1. bixbyite yttrium sesquioxide, complex formed by a Ca-for-Y substitution and a N-for-O substitution (Ca_{Y}–N_{O}), charge +1, spin 1/2, on the Y site with 6 O at a mean 2.28 Å, about C1 symmetry, nucleus: Y with 6 O at 2.18 to 2.52 Å, 3.36 Å from the atom with the most spin: r²SCAN on HSE06 geometries (remark: the isotropic part lacks core polarization) ⁸⁹Y isotropic hyperfine coupling constant -6.86 MHz, ⁸⁹Y dipolar hyperfine coupling constant T (A∥ = A_iso + 2T) -1.04 MHz
2. HfO2 in Pca21, C on O's site next to Y on Hf's site, charge 0, spin 1/2, on the O site with 4 Hf at a mean 2.18 Å, about C1 symmetry, nucleus: Y with 7 O at 2.16 to 3.00 Å and 1 C at 2.59 Å, part of the defect, 2.59 Å from the atom with the most spin: r²SCAN on HSE06 geometries (remark: the electron may be partly the host's own; the isotropic part lacks core polarization) ⁸⁹Y isotropic hyperfine coupling constant -9.99 MHz, ⁸⁹Y dipolar hyperfine coupling constant T (A∥ = A_iso + 2T) -2.95 MHz
3. wurtzite AlN in P63mc, Ti on Al's site next to Y on Al's site, charge 0, spin 1/2, about Cs symmetry, nucleus: Y with 5 N at 2.16 to 2.90 Å, part of the defect, 3.14 Å from the atom with the most spin: r²SCAN on HSE06 geometries (remark: hardly checked against measurements for such a metal; the isotropic part lacks core polarization) ⁸⁹Y isotropic hyperfine coupling constant 2.77 MHz, ⁸⁹Y dipolar hyperfine coupling constant T (A∥ = A_iso + 2T) -0.93 MHz
4. sapphire (aluminum(III) oxide), complex formed by a C-for-Al substitution and an Y-for-Al substitution (C_{Al}–Y_{Al}), charge +2, spin 1/2, about C1 symmetry, nucleus: Y with 6 O at 2.02 to 2.38 Å, part of the defect, 4.23 Å from the atom with the most spin: r²SCAN on HSE06 geometries (remark: the isotropic part lacks core polarization) ⁸⁹Y isotropic hyperfine coupling constant -7.00 MHz, ⁸⁹Y dipolar hyperfine coupling constant T (A∥ = A_iso + 2T) -1.76 MHz
5. hafnium zirconate (HfZrO4) in No. 7, complex formed by an Y-for-Zr substitution and the O vacancy (Y_{Zr}–V_{O}), polar orthorhombic phase, Hf and Zr in alternate (001) planes, charge 0, spin 1/2, on the O site with 1 Hf and 2 Zr at a mean 2.11 Å, about C1 symmetry, nucleus: Y with 7 O at 2.20 to 3.00 Å, part of the defect, 3.82 Å from the atom with the most spin: HSE (remark: the isotropic part lacks core polarization) ⁸⁹Y isotropic hyperfine coupling constant -71.1 MHz, ⁸⁹Y dipolar hyperfine coupling constant T (A∥ = A_iso + 2T) -6.10 MHz